DFT results

PtSnSb(100) slab (P2₁3, No. 198) | PET-MAD | ETS for H₂O dissociation (relaxed and evaluated with an ML potential) 0.36 eV | machine learning force field (MLFF) energy of nondissociative H₂O adsorption at MLFF-relaxed geometries -0.47 eV | dissociative adsorption energy of H₂O with fragments on neighboring sites, relaxed and evaluated with a machine-learned potential -0.20 eV